Al9Ni4Sc11 (Cmmm, #65)
functional: r²SCAN
N_3d(EF) of Sc in states/(eV·Sc atom): 0.62
N_3d(EF) of Ni in states/(eV·Ni atom): 0.23
N_3p(EF) of Al in states/(eV·Al atom): 0.23

RhYLaGe (Amm2, #38)
functional: r²SCAN
N_5d(EF) of La in states/(eV·La atom): 0.73
N_4f(EF) of La in states/(eV·La atom): 0.077
N_4d(EF) of Y in states/(eV·Y atom): 0.75
N_4d(EF) of Rh in states/(eV·Rh atom): 0.33
N_4s(EF) of Ge in states/(eV·Ge atom): 0.010
N_4p(EF) of Ge in states/(eV·Ge atom): 0.25

Ni8Co2Ge (C2/m, #12)
functional: r²SCAN
N_3d(EF) of Co in states/(eV·Co atom): 1.07
N_3d(EF) of Ni in states/(eV·Ni atom): 0.87
N_4s(EF) of Ge in states/(eV·Ge atom): 0.078
N_4p(EF) of Ge in states/(eV·Ge atom): 0.25

Mn4Ga11 (P-1)
functional: r²SCAN
N_3d(EF) of Mn in states/(eV·Mn atom): 0.57
N_4s(EF) of Ga in states/(eV·Ga atom): 0.053
N_4p(EF) of Ga in states/(eV·Ga atom): 0.19

WScB2 (P2/c, #13)
functional: r²SCAN
N_3d(EF) of Sc in states/(eV·Sc atom): 0.37
N_5d(EF) of W in states/(eV·W atom): 0.62
N_2p(EF) of B in states/(eV·B atom): 0.078

Zr2NiSe4 (C2/m, #12)
functional: r²SCAN
N_3d(EF) of Ni in states/(eV·Ni atom): 0.73
N_4d(EF) of Zr in states/(eV·Zr atom): 0.38
N_4p(EF) of Se in states/(eV·Se atom): 0.081

GaFe14Mo (Cmmm, #65)
functional: r²SCAN
N_4d(EF) of Mo in states/(eV·Mo atom): 0.83
N_3d(EF) of Fe in states/(eV·Fe atom): 0.44
N_4s(EF) of Ga in states/(eV·Ga atom): 0.021
N_4p(EF) of Ga in states/(eV·Ga atom): 0.20

Al4Fe5Ta (P4/mmm, #123)
functional: r²SCAN
N_5d(EF) of Ta in states/(eV·Ta atom): 0.27
N_3d(EF) of Fe in states/(eV·Fe atom): 0.48
N_3p(EF) of Al in states/(eV·Al atom): 0.11

YCuGa2 (R-3m)
functional: r²SCAN
N_4d(EF) of Y in states/(eV·Y atom): 0.61
N_3d(EF) of Cu in states/(eV·Cu atom): 0.092
N_4s(EF) of Ga in states/(eV·Ga atom): 0.019
N_4p(EF) of Ga in states/(eV·Ga atom): 0.27

Ga3Ta5B (P63/mcm, #193)
functional: r²SCAN
N_5d(EF) of Ta in states/(eV·Ta atom): 0.36
N_4s(EF) of Ga in states/(eV·Ga atom): 0.005
N_4p(EF) of Ga in states/(eV·Ga atom): 0.062
N_2p(EF) of B in states/(eV·B atom): 0.099

Zn8Ag (C2/m, #12)
functional: r²SCAN
N_4d(EF) of Ag in states/(eV·Ag atom): 0.040
N_3d(EF) of Zn in states/(eV·Zn atom): 0.006

Au4Sc3Y (R-3m, #166)
functional: r²SCAN
N_4d(EF) of Y in states/(eV·Y atom): 0.79
N_3d(EF) of Sc in states/(eV·Sc atom): 0.70
N_5d(EF) of Au in states/(eV·Au atom): 0.083